compound; space group; system; theory; remark; result
product complex for the gas-phase silylation reaction TiF4 + SiH2Cl2 → Ti(SiHCl2)F3 + HF; -; singlet state; ωB97X-D3(BJ); -; "entropy difference ΔS vs. free reactants (298 K, 1 bar) -130.5 J/(mol K); net Hirshfeld charge on the first reactant moiety -0.17 e"
amorphous InGaZnO4 of low density (4.75 g/cm³); -; O atom (neighbours Ga at 1.86 Å (which has 4 O), Ga at 1.86 Å (4 O), Zn at 2.03 Å (4 O)), defect-free, quenched sample 3; r²SCAN ΔSCF; "not checked against measurements; a learned potential made the glass"; O 1s XPS binding energy shift vs. the mean over O atoms in the defect-free film 0.20 eV
β-Si3N4; P63/m, #176; gallium at the silicon position, charge 0, spin 1/2, about Cs symmetry, nucleus: Si with 4 N at 1.72 to 1.77 Å, 1.77 Å from the atom with the most spin, mean of 2 alike; r²SCAN on HSE06 geometries; -; ∫(ρ↑ − ρ↓) dV over the atom's Voronoi cell -0.001 electrons
α-cristobalite SiO2(101) surface with a single-silanol density of 4.9 nm⁻²; -; reaction O-H* + SiMe3(OEt) → O-SiMe3* + EtOH (first ligand exchange), 1.63 nm² supercell; r²SCAN+rVV10; not checked against measurements; "pre-reaction adsorption energy, negative when bound -0.87 eV; energy of the separated products relative to the separated reactants -0.43 eV; energy change from separated reactants to products still adsorbed on the surface -1.32 eV; ΔE_des of the gaseous product 0.89 eV"
gas-phase reaction Zr(NMe2)3(NSi2H6) → Zr(NMe2)3 + NSi2H6; -; NSi2H6: disilylamido; a collision-limit estimate on ωB97M(2)//PBE0-D3(BJ); not checked against measurements; "upper limit of log10 k∞ (k∞ in s⁻¹) at 200 °C -32.7; upper limit of log10 k∞ (k∞ in s⁻¹) at 300 °C -23.6; upper limit of log10 k∞ (k∞ in s⁻¹) at 400 °C -17.2"
monoclinic HfO2; -; tantalum in an interstitial position, charge 0, spin 1/2, about C1 symmetry, nucleus: Hf with 7 O at 2.02 to 2.23 Å, 3.35 Å from the atom with the most spin; r²SCAN on HSE06 geometries; -; ∫(ρ↑ − ρ↓) dV over the atom's Voronoi cell 0.001 electrons
interstitial O in amorphous Ga-Zn oxide (Ga:Zn = 1:2); -; at a site where it rests at charge 0 as a peroxide ion, with O bonded to Ga at 1.90 Å, Zn at 2.08 Å, and O bonded to Zn at 1.92 Å, Zn at 1.98 Å; DD-PBE0; "a learned potential made the glass; not checked against measurements, and a related check on crystals missed; one site in one model"; "E_CBM - E(0/2−) 1.55 eV; E(0/2−) - E_VBM 2.22 eV"
the gas-phase dissociative electron attachment e⁻ + GaCl3(OH2) → GaCl2(OH2)⁻ (as loosely held pieces) + Cl; -; -; PBE0-D3(BJ)//ωB97X-D3(BJ); not checked against measurements; thermochemical threshold Eth(0 K) 1.35 eV